DFT results

formula, case, method, remark, bond length O-H [Å], bond length O-Mo [Å], hydrogen-bond length from H to its acceptor (donated to O) [Å], height above the adsorbate-free surface's top heavy atom [Å]
α-cristobalite SiO2 (101) with silanol number α_OH = 4.9 nm⁻² (single silanols), "O atom (in ClH3MoO3; bonded to H and Mo; donating an H bond to O) of the adsorbed product of the step O-MoCl2(OH)2* + H2O → O-MoCl(OH)3* + HCl (earlier: MoCl5 binds at O-H and loses Cl as HCl, then H2O replaces the grafted group's Cl with OH, releasing HCl (twice)), adsorbed at an areal density of 0.61/nm²", r2SCAN+rVV10, the product may have lower forms, 0.99, 1.81, 1.66, 0.9